Computed values

| crystal | space group | method | maximum local spin moment [Bohr magnetons] | measured |
|---|---|---|---|---|
| B2 CoFe | Pm-3m | PBEsol | 2.686 | ordered moment 3 μB (CuZn type, for Fe, ordered state) |